| Formula | Space group | System | Functional | Remark | Result | experiment |
|---|---|---|---|---|---|---|
| intermetallic La₅Ru₂ | P1̄ | - | GGA-PBEsol | - | density of states N(E) averaged over approximately E_F ± 0.4 eV 0.994 states/eV per atom | - |
| tin germanide (Sn₅Ge₇) | P3 | In_Ge (next to 4 Sn), 1 out of 21 | LDA | - | density of states N(E) averaged over approximately E_F ± 0.4 eV 0.158 states/eV per atom | - |
| calcium copper tin oxide (CaCu₃Sn₄O₁₂) | Im3̄ | S_O, 1 out of 24 | GGA-PBEsol | - | theoretical highest occupied to lowest unoccupied eigenvalue gap 0.200 eV | - |
| Li₃PS₄ | I4̄2m | - | GGA-PBEsol | - | volumetric mass density 1.953 g cm⁻³; mean nearest-neighbor separation 2.193 Å; lattice constant a 5.545 Å; c 9.958 Å; mean S NN distance 2.052 Å | - |
| barium gold selenide (Ba₂AuSe) | Cmcm | (001) facet, 11.8 Å thin film | vdW-DF3-opt2 | - | density of states N(E) averaged over approximately E_F ± 0.2 eV 0.676 states/eV per atom | - |
| nickel germanide (Ni₃Ge) | - | thin (100)-oriented layer, thickness ≈ 9 Å, Cu substituted for the outermost Ni | HSE06 | - | theoretical band gap 0.00 eV | - |
| ruthenium palladium silicide (RuPdSi₄) | R3̄m | Al_Si (4-fold site), doped with 6.25% aluminum | r²SCAN | - | density of states N(E) averaged over approximately E_F ± 0.4 eV 0.385 states/eV per atom | - |
| intermetallic ScZr₄In(010) | Cmmm | 14.1 Å thin film | LDA | doubtful: it includes the strain energy of another functional's geometry | specific surface energy 2.14 J m-2 | - |
| Sn5TeSe5 | P-1 | S substituting for Se (site 1 of 3), 1 in 15 | r2SCAN+D3(BJ)-ATM | - | substitution energy E_sub -0.04 eV | - |
| Y₆As₃TeS₂ | C2/m | neutral V_As (site 2 of 2), 36-atom simulation cell | r²SCAN | - | mean outward relaxation of the nearest neighbours around the defect 0.082 Å; max. displacement of host atoms 0.139 Å | - |
| vanadium manganese bromide (V₂MnBr₆) | C2/m | - | optB86b-vdW | not the ground state; doubtful: the gap is so narrow that the bands may be inverted | reciprocal of the direction-averaged inverse hole effective mass 5.145 m_0 | - |
| intermetallic Pt₂Au₁₃ | P1̄ | - | r²SCAN | - | lattice constant a 5.033 Å; unit cell dimension b 7.093 Å; c 7.628 Å | - |
| calcium lanthanum sulfide (CaLa₅S₈) | I4̄ | neutral Sᵢ, 28-atom simulation cell | HSE06 | - | density of states N(E) averaged over approximately E_F ± 0.4 eV 0.007 states/eV per atom | - |
| intermetallic TiIr₂Ga | P4/mmm | neutral Ga_Ti, 32-atom simulation cell | HISS | - | density of states N(E) averaged over approximately E_F ± 0.4 eV 0.236 states/eV per atom | - |
| MgZnO2 | P3m1 | Ag substituting for Mg (site 2 of 3), 1 in 9 | HSE06 | doubtful | theoretical max. energy gap near E_F 1.721 eV | Mg0.5Zn0.5O (alloy): band gap 4.5 eV (film, metastable solid solution) |
| ordered Cs₀.₅Rb₀.₅VN₂ | F4̄3m | - | GGA-PBEsol | - | polycrystalline longitudinal sound velocity 6.109 km s⁻¹; aggregate shear-wave velocity V_S 3.023 km s⁻¹; θ_D from elastic constants 388.7 K | - |
| rubidium selenide (Rb₂Se₅) | C2/m | - | MGGAC | - | average electron effective mass 0.87 m_0 | - |
| Pd₂As₃N | P2₁ | - | GGA-PBEsol | - | volume per atom 15.8 A^3/atom | - |
| palladium germanide (Pd₃Ge) | I4/mcm | neutral V_Ge, 32-atom simulation cell | r²SCAN | - | density of states N(E) averaged over approximately E_F ± 0.4 eV 0.524 states/eV per atom | - |
| YScTe | P4/nmm | - | HSE06 | - | theoretical band gap 0.00 eV | - |
| scandium sulfide (Sc₃S₂) | R3̄m | neutral Arᵢ, 35-atom simulation cell | r²SCAN | - | max. displacement of host atoms 0.166 Å | - |
| BaRh2P2 | I4/mmm | Ni substituting for Rh, 1 in 10 | N12 | - | substitution energy E_sub 0.59 eV | - |
| LuH2O2Cl | P21/m | neutral Cl vacancy, 24-atom cell | WC | - | total spin magnetic moment of the cell 0.976 Bohr magnetons; largest single-site spin moment (m_max) 0.191 Bohr magnetons | - |
| zirconium palladium antimonide (ZrPdSb) | Pnma | (001) facet, 7.9 Å thin film | r2SCAN+SOC | - | theoretical band gap 0.00 eV | - |
| intermetallic Ta₂Pt₉Ag | P4/mmm | neutral V_Pt (site 1 of 4), 24-atom simulation cell | SCAN+rVV10 | - | density of states N(E) averaged over approximately E_F ± 0.4 eV 0.448 states/eV per atom | - |
| MoBr3 | Pmmn | neutral Cu interstitial, 32-atom cell | mBEEF | doubtful: the moment doesn't fit the electron count, so bands are partly filled on this k-mesh | total spin magnetic moment of the cell 0.772 Bohr magnetons; largest single-site spin moment (m_max) 2.247 Bohr magnetons | - |
| Bi₂Ge₂O₇(110) | C2/m | 5.7 Å thin film | HSE12 | - | theoretical band gap 4.31 eV | - |
| Cu₂SiSe₃ | Imm2 | - | PET-MAD-S 1.6 (machine-learned potential) | - | B_0 70 GPa | - |
| ZrTi3V2Si6 | Pm | neutral Si vacancy (next to 4 Si and 8 Ti), 24-atom cell, from the pure elements | HSE06 | doubtful: it includes the strain energy of another functional's geometry | energy of formation 1.94 eV | - |
| cadmium tin telluride (CdSn₃Te₄) | P4/mmm | (110) facet, 9.3 Å thin film | TASK | - | theoretical band gap 0.16 eV | CdSn3Te4 (rock salt, Fm-3m): optical gap 0.8 eV (film, direct, optical transmittance) |
| intermetallic CaGa₂Al₂(100) | P4/nmm | 4.3 Å thin film | MGGAC | doubtful | density of states N(E) averaged over approximately E_F ± 0.2 eV 0.298 states/eV per atom | - |
| intermetallic ZrPtNi₃Pd | R3m | - | GGA-PBEsol | - | B_0 219 GPa | - |